DFT results

Crystal	Space group	Case	Theory	Remark	Result
amorphous SiO₂ with a surface OH density of 4.1 nm⁻²	-	band of the O-H stretch of weakly hydrogen-bonded OH bonded to Si (one mode per cell), cell area 1.5 nm²	r2SCAN+rVV10	such values missed their lab check in r2SCAN+rVV10; one small patch, and a learned potential made the glass; rough for a hydrogen-bonded group	0→1 transition wavenumber (Morse oscillator estimate) 3556 cm^-1
HfO2	Pca21	Mn on Hf's site	DD-RSH-CAM	this charge state isn't settled	nearest-neighbour distance d_NN of Mn (neighbour: O), charge -1 1.92 Å; off-center displacement of Mn (charge state -1) 0.23 Å; nearest-neighbour distance d_NN of Mn (neighbour: O), charge -2 2.08 Å; off-center displacement of Mn (charge state -2) 0.11 Å; nearest-neighbour distance d_NN of Mn (neighbour: O), charge -3 2.11 Å; off-center displacement of Mn (charge state -3) 0.15 Å
CCHCHCHC(C)CHC on the (0001) surface of ruthenium	-	-	optB88-vdW//rev-vdW-DF2	the same calculation in rev-vdW-DF2 missed its lab check	formation energy ΔE_f with respect to gaseous CH₄ and H₂ 7.54 eV
an adlayer of CH3C on W(110)	-	1.14 nm² cell	r2SCAN+rVV10//rev-vdW-DF2	-	ΔE_f per adsorbate at 10.5 nm^-2 vs. CH₄(g) and H₂(g), mean 1.28 eV